Simulation summary

PBE0-D3(BJ)/SMD//B3LYP-D4 predicts that the aqueous cleavage of the Si-N bond of Si(OH)2F-NHSiH3 (a cluster model of silicon nitride) by H3PO4 with H3O⁺ (3 further explicit waters, etchant at 1 mol/L, its parts already together, associative path) (remark: this method missed its lab check; the change with temperature is unreliable; ωB97M-V's Si-N barriers are far below those from measured etch rates) has a log₁₀(k_TST/s⁻¹) per bond (80 °C, [preassociated etchant] = 1 M) of 7.0 and a log₁₀(k_TST/s⁻¹) per bond (160 °C, [preassociated etchant] = 1 M) of 6.2.
transition-state theory with Eckart tunneling on PW6B95-D3(BJ)//ωB97X-D3(BJ) (ωB97X-V for some structures) gives the gas-phase proton-transfer reaction WHBr4 + H2 → WH2Br3 + HBr (remark: the same calculation in ωB97M-V missed its lab check on rates; strong spin-orbit coupling is left out) a log₁₀[k∞(100 °C)/(cm³ molec⁻¹ s⁻¹)] of -24.5, a log₁₀[k∞(200 °C)/(cm³ molec⁻¹ s⁻¹)] of -21.8, a log₁₀[k∞(300 °C)/(cm³ molec⁻¹ s⁻¹)] of -20.0 and a log₁₀[k∞(400 °C)/(cm³ molec⁻¹ s⁻¹)] of -18.7.
RPBE//r²SCAN+rVV10 predicts that the reaction O-AlEt2* + O3 → O-AlEt(CH2CH2-OOOH)* (oxidant's insertion; following O-H* + AlEt3 → O-AlEt2* + C2H6; the grafted Al is bonded to one O and one OH of the surface) on α-cristobalite SiO2(101) with 4.9 single silanols per nm² (1.63 nm² cell) (remark: not checked against measurements) has a reaction energy ΔE, separated reactants → product of -1.48 eV and a reaction energy ΔE, separated reactants → product, at the most favorable site found of -1.57 eV.
rev-vdW-DF2 predicts that the reaction HfCp2Cl2(g) + 11/3 SiH2Cl2(g) → HfSi(s) + 5/3 CpH(g) + 5/3 SiHCl3(g) + SiCl2(g) + 5/6 C2H4(g) + 7/3 HCl(g) (remark: this method missed its lab check, putting depositions too far uphill) has an electronic energy of reaction of 5.01 eV, a reaction free energy at 200 °C with each gas at 1 bar of 3.04 eV, a reaction free energy at 300 °C with each gas at 1 bar of 2.63 eV and a reaction free energy at 400 °C with each gas at 1 bar of 2.23 eV.
r2SCAN predicts that an In atom (neighbours O at 2.11, 2.14, 2.15, 2.27 and 2.35 Å; H at 1.93 Å; nearest metal In at 3.19 Å; 1.93 Å from the defect) at an O vacancy holding one H (charge +1; as H on metal; the missing O was bonded to 4 In; nearest metals In at 2.1 Å, In at 2.2 Å, In at 2.3 Å, In at 2.8 Å and In at 3.8 Å) in amorphous In-Ga-Zn oxide (In:Ga:Zn = 4:1:1) (remark: not checked against measurements; a learned potential made the glass; without the cell's charged background, about 0.2 eV higher per unit of positive charge; with the core hole its sign may differ) has an In 1s XPS binding energy shift (initial-state approximation) referenced to the mean of all In sites in the defect-free film of 0.39 eV and an initial-state In 1s core-level binding energy shift relative to the same atom in the defect-free structure of 0.31 eV.
HSE06 on r²SCAN+rVV10 geometries gives 2H-phase MoS2 (P63/mmc) with 6.25% substitution of Se for S (dopant density 2.3×10²¹ cm⁻³) (layered bulk, neutral dopants in a periodic supercell, undoped r2SCAN+rVV10 lattice parameters, without SOC) (remark: not checked against measurements) a VBM energy of the doped crystal relative to the pristine VBM, after alignment at the host cores of 0.007 eV, a spectral weight retained by the valence band edge of 100 %, a Se contribution to the valence band maximum of 1.5 %, a ΔEC on doping (host-core aligned) of -0.026 eV, a fraction of spectral weight preserved at the conduction band edge of 99 % and a Se character of the CBM of 3.5 %.
G₀W₀@r²SCAN + r²SCAN relaxation energies predicts that Bi(Be) in wurtzite BeO (space group P6_3mc, #186) (remark: not converged with the cell's size; spin-orbit coupling matters here, and is left out; an unsure finite-size correction; a charge may not be stable; the host's gap may be too narrow; not checked against measurements) has a (3-/4-) CTL above the VBM of 10.09 eV.
ωB97X-D3(BJ) predicts that the gas-phase oxidative addition Pt(CH3)2(CO) + N2H4 → Pt(CH3)2(NH2)2(CO) has a Hirshfeld atomic charge on platinum in reactant 1 of 0.26 e, a reacting N–N bond distance in reactant 2 of 1.42 angstrom, a Mayer bond order of the reacting N–N bond in the second reactant of 1.08 and a Hirshfeld stockholder charge on the N atom where the second reactant reacts of -0.23 e.
RPBE//rev-vdW-DF2 gives H2* → 2 H* on the (112) facet of tetragonal WSi2, Si-terminated and precovered with 7.2 F per nm² (1.24 nm² of surface per periodic cell) (remark: not checked against measurements; the surface itself rearranges; may include a further rebuilding of the surface) a reaction energy at infinite separation of the adsorbed species of -0.35 eV.
HISS gives interstitial H near the interface of GeO2 on Ge(001) (0.3 Å into the amorphous GeO2 from interface 2, bonded to 1 O at charge +1, bonded to 1 O at charge -1, Fermi level at the VBM of Ge, against H2 molecules) (remark: one site in one model; the H stays a proton, with its electrons on the stack's own atoms; not checked against measurements) an E_form(q = 0) of 0.91 eV.
PBEsol predicts that random substitution of aluminum by germanium in Al (space group Fm-3m, #225) (N_defects/N_sites = 25.0/100) has a typical Ge–Ge nearest-neighbor distance of 2.92 angstrom, a typical dNN(Ge→Al) of 2.79 angstrom and a typical Al–Al nearest-neighbor distance of 2.82 angstrom.
transition-state theory with Eckart tunneling on ωB97M-V//ωB97X-D3(BJ) gives the homogeneous gas reaction in which IrCl3 oxidatively adds CH3CH2I to afford Ir(C2H5)Cl3I (remark: this method missed its lab check on rates; part of the path wasn't followed, so the barrier may be higher; needs a change of spin, so may be far slower; another path, which needs no crossing of spins, may set the rate; overstated, as the saddle lies below the reactants; may be far slower at low pressure; strong spin-orbit coupling is left out; backside and radical paths weren't searched) a log10(k∞/cm³ molecule⁻¹ s⁻¹) at 100 °C on the singlet surface of -15.1, a log10(k∞/cm³ molecule⁻¹ s⁻¹) at 200 °C on the singlet surface of -15.3, a log10(k∞/cm³ molecule⁻¹ s⁻¹) at 300 °C on the singlet surface of -15.3 and a log10(k∞/cm³ molecule⁻¹ s⁻¹) at 400 °C on the singlet surface of -15.4.
HSE06 predicts that Cl(O) in monoclinic ZrO2 (oxygen site having 3 zirconium neighbours, mean distance 2.09 Å, excess of spin-up over spin-down worth 1 μB at charge 0 and 0 μB at charge -1) has a configuration coordinate displacement ΔQ for the 0/-1 transition of 1.36 amu^½ Å and a largest single-atom relaxation between charge states 0 and -1 of 0.13 angstrom.
HSE06 gives interstitial C near the interface of SiO2 on the polar faces of 4H-SiC (2.1 Å into the amorphous SiO2 from interface 1, the Si face, (0001), of 4H-SiC against SiO2, bonded to 1 O at charge +2, bonded to 1 H + 1 O + 1 Si at charge -1) (remark: one site in one model; its rebonding leaves an atom further out short of a bond; the defect moves or rebonds away from this site; its depth differs with its charge; this method missed its lab check) a position of the +2/0 charge transition level relative to the valence-band maximum of 4H-SiC of 0.92 eV, an ε(+2/0) relative to the conduction band minimum of 4H-SiC, measured downward of 2.22 eV, an ε(+2/0) − E_VBM, a-SiO2 of 3.18 eV and a trap depth below the conduction band of amorphous SiO2, +2/0 transition of 4.29 eV.
PBE0-D3(BJ)/SMD//B3LYP-D4 with no outer waters predicts that the aqueous conversion of [Co(C4H5O6)(H2O)4]²⁺ (octahedral, singlet, ligand bound by 1 alcohol OH and 1 carboxyl O, protonated at alcohol O, carboxyl O and coordinated alcohol O) to [Co(C4H5O6)(H2O)5]²⁺ (octahedral, quintet, ligand bound by 1 carboxyl O, protonated at alcohol O and carboxyl O ×2) (balanced by liquid water; ligand, in any protonation state: L-tartrate) (remark: not checked against measurements) has a standard Gibbs energy change (ΔG°, 25 °C) of 6.6 kJ/mol.
PBEsol gives B-Y codoped zincblende AlN with 4.17% and 4.17% of the cations replaced, respectively (zero external stress, random alloy modelled by one Al44B2Y2N48 SQS) (remark: not checked against measurements) an a-axis length of 4.382 angstrom.
ωB97X-D3(BJ) gives the TS for gas-phase activation of SiH2Cl2 by IrCl(CO)3 via oxidative addition to form IrH(SiHCl2)Cl(CO)3 (S = 0 pathway) an imaginary frequency magnitude of 71 cm^-1 and a sum of Hirshfeld atomic charges Σq over the fragment from reactant 1 of 0.00 e.
rev-vdW-DF2 predicts that Sr adatom on free-standing 1L 1H-TaS2 with one V_Ta point defect (transition-state structure for through-plane migration across the sheet) has an absolute out-of-plane displacement from the sheet mid-plane of 1.73 angstrom, a Sr magnetic moment (Hirshfeld) of 0.00 Bohr magnetons and a net spin magnetization of 0.0 Bohr magnetons.
r²SCAN+rVV10//rev-vdW-DF2 predicts that HCOOH* → HCOO* + H* on EtCp-precovered Ir(111) (1.2 EtCp/nm²) (1.61 nm² of surface per periodic cell) (remark: not checked against measurements) has a reaction energy at infinite separation of the adsorbed species of -0.80 eV.
HSE06 on r²SCAN geometries predicts that an O atom (bonded to 2 In and 1 Zn; to 3 In and 1 Zn without the defect; 1.68 Å from the defect) at interstitial H (charge -1; as a hydroxyl; nearest metals In at 2.4 Å, In at 2.7 Å, In at 2.7 Å, In at 2.8 Å and Zn at 2.8 Å) in non-crystalline In-Zn oxide of metal composition In:Zn = 2:1 (remark: such values missed their lab check; a learned potential made the glass; the structure isn't a minimum in HSE06; it may ionize in a larger cell; metals trap two of the electrons, and in HSE06 such forms are almost never as stable as charge +1) has a ¹⁷O quadrupole coupling constant (C_Q) of -2.73 MHz.
PBE0-D3(BJ)/SMD//B3LYP-D4 predicts that the reaction HF + Si(NH2)3(NHSiF3) → SiF4 + Si(NH2)4 in aqueous solution (1 M undissociated species in pure water, implicit solvent only) (remark: checked against only a few measurements; the continuum hydrates HF too weakly) has a Gibbs free energy change for the reaction at 25 °C of -27.1 kJ/mol.
r2SCAN predicts that the (H(i)–F(O)) defect complex in O4 Si1 Zr1 (space group I4_1/amd, #141) (charge 0, C1 symmetry, local vibrational mode: the 4th highest of 4, a bend or wag of H across its bond to Si, in a phonon gap) (remark: its lab check passed, but had no case like this) has a harm. freq. of 803 cm^-1.
HSE06 on r²SCAN geometries predicts that InP (space group F-43m) doped with 6.1×10²⁰ cm⁻³ Sb occupying 3.12% of the P sublattice (periodically arranged neutral impurities, cell dimensions from r2SCAN+rVV10 for the undoped crystal, no spin-orbit interaction) (remark: not checked against measurements) has a number of free carriers each dopant contributes to the host bands of 0.00, a computed energy gap of the pure host crystal of 1.393 eV and a computed lowest unoccupied minus highest occupied band energy in the doped supercell over the k-point set of 1.355 eV.
PBEsol on r²SCAN geometries gives Y(V) in N1 V2 (space group P-31m, #162) (chemical-potential range limited by precipitation of the pure elements or by vacancies forming spontaneously, without other compounds as competing phases) (remark: not checked against measurements) a solution energy of Y under V-rich conditions, relative to bulk Y of 2.28 eV and a solution energy of Y under N-rich conditions, relative to bulk Y of 0.60 eV.